DFT results

We ran r2SCAN on a random fcc Ir0.25Rh0.75 alloy and found that its average Bader charge of Ir is -0.11 e and its average Bader charge of Rh is 0.04 e.

We ran r2SCAN on glassy Ir₄₅Ta₅₅ (spin polarization not included) (remark: a learned potential made the glass) and found that its mean Bader charge of Ir is -1.43 e and its mean Bader charge of Ta is 1.17 e.